## bare Pt(111), surface Pt atom (bonded to H and 9 Pt; 0.2 Å above the adsorbate-free surface's top heavy atom) beside reacted HCl (split into Cl (on Pt) and H (on Pt)), coverage 0.94 per nm²
r²SCAN+rVV10 results
remark: other products may be lower
bond length Pt-H: 1.54 Å
shortest bond length Pt-Pt: 2.70 Å
longest bond length Pt-Pt: 2.89 Å